Tl$_{2}$SnF$_{2}$Br$_{3}$Cl (space group Cm)
functional: SevenNet-0 (machine-learned potential)
remark: doubtful: it includes the strain energy of another functional's geometry
mixing energy relative to Tl$_{2}$SnF$_{2}$Cl$_{4}$ and Tl$_{2}$SnF$_{2}$Br$_{4}$ in the C2/m structure: -1.010 meV per atom